Simulation summary

Calculations on the gas-phase dissociation Ru(allyl)2(cod)⁺ → Ru(allyl)(cod) + allyl⁺ (cod: 1,5-cyclooctadiene) with ωB97M-V//ωB97X-D3(BJ) (remark: not checked against measurements) yield a fragmentation energy at 0 K of 3.67 eV. Calculations on the gas-phase dissociation InF2Br⁺ → InF2 + Br⁺ with ωB97M-V//ωB97X-D3(BJ) (remark: not checked against measurements) yield a fragmentation energy at 0 K of 3.82 eV. Calculations on the gas-phase dissociation InMe(nPr)⁻ → InMe + nPr⁻ with ωB97M-V//ωB97X-D3(BJ) (remark: not checked against measurements) yield a fragmentation energy at 0 K of 2.24 eV. With ωB97M-V//ωB97X-D3(BJ), we obtain for the gas-phase dissociation Pd(OH)2⁻ → Pd(OH)⁻ + OH (remark: not checked against measurements) a fragmentation energy at 0 K of 3.60 eV.